Computed values

rhenium ditelluride (ReTe₂) (space group No. 187)
functional: rev-vdW-DF2
remark: without LO-TO splitting
top zone-centre optical mode: 218 cm-1

In₅Ga₂AsSb₆ (space group No. 160)
functional: revPBE0
calculated direct band gap: 0.559 eV

ordered Ta₀.₅Nb₀.₅N (space group No. 164), (112̄0) biaxial strain, ε∥ = +1.5%, ε⊥ = 0
functional: r²SCAN
DOS within ~0.2 eV of EF: 0.252 states/eV per atom
E_strained − E_unstrained: 11.49 meV atom⁻¹
mean in-plane normal stress in the tension-positive convention: 11.37 GPa

WHf3O8 (space group Immm)
functional: r²SCAN
volume per atom: 12.2 Å^3/atom

ordered LiCNSe₀.₅S₀.₅ (space group No. 6)
functional: PBEsol
electron effective mass: 1.44 m0

C₂H₂N₆O₄ (space group No. 14)
functional: SevenNet-0+D3(BJ) (machine-learned potential)
remark: doubtful: it relaxed to a cell whose proportions differ from the given one's by over 8%; without LO-TO splitting
top zone-centre optical mode: 3061 cm-1

CsNaBr2 (space group P4/nmm), +1.5% biaxial strain in the (001) plane
functional: HSE06
out-of-plane strain ε⊥ for the (001) orientation: -0.545 %

BaMo₂O₄ (space group No. 74)
functional: r²SCAN
calculated Eg: 1.33 eV

Mg4Bi2N (space group I4/mmm)
functional: LAK
volume per atom: 21.1 Å^3/atom

Pb2Sn2MgS5 (space group R3m)
functional: OFR2
remark: doubtful: the gap is so narrow that the bands may be crossed or inverted
calculated Eg: 0.03 eV

Ni₇Ge (space group No. 187)
functional: PBEsol
remark: without LO-TO splitting
top zone-centre optical mode: 304 cm-1

Ag₂ZnGa₂S₅ (space group No. 8), -1% biaxial strain parallel to (001)
functional: r²SCAN
distance from Ag to its farthest first-shell neighbor: 2.554 Å
out-of-plane strain ε⊥ for the (001) orientation: 1.162 %